{"compound": "amorphous HfO₂ with 6.7 OH groups/nm²", "system": "surface Hf atom (bonded to 6 O, and to Cl of the adsorbate; 3.1 Å below the adsorbate-free surface's top heavy atom) beside intact adsorbed HfCl4, 0.84 nm⁻² coverage", "method": "r²SCAN on r²SCAN+rVV10 geometries", "remark": "one small patch, and a learned potential made the glass", "ground-state Bader charge of Hf [e]": 2.66, "Bader charge on Hf in the core-hole state, including the charge of the hole [e]": 2.79}